Simulation summary

Task: estimate the HSE06 on r2SCAN+rVV10 geometries result for a free-standing ZrO$_{2}$ slab (parent phase: monoclinic P21/c, orientation: (111), cation layers: 2) (with 4 × (O replaced by 2 F) on each face per 49 Å² cell) (remark: not checked against measurements; the k-mesh can miss a band edge).
Answer: electron affinity (from the bulk band edge, mean of both faces) 5.68 eV

Task: estimate the one-shot HSE06 on r2SCAN+rVV10 orbitals and geometries result for a free-standing (010) film of 2 cation layers cut from monoclinic (P21/c) HfO2 (bare) (remark: not checked against measurements; it may have no barrier to the lower form; only metastable; the k-mesh can miss a band edge).
Answer: electron affinity (from the bulk band edge, mean of both faces) 2.38 eV

Q: What does one-shot HSE06 on r2SCAN+rVV10 orbitals and geometries give for a free-standing Hf$_{0.5}$Zr$_{0.5}$O$_{2}$ slab (parent phase: monoclinic P21/c, orientation: ($\bar{1}$11), cation layers: 8) (Hf and Zr in alternate planes, in-plane lattice relaxed, with areas as cut, bare) (remark: not checked against measurements; the k-mesh can miss a band edge)?
A: The electron affinity (from the bulk band edge, face with the higher vacuum level) is 2.53 eV and the electron affinity (from the bulk band edge, face with the lower vacuum level) is 2.48 eV.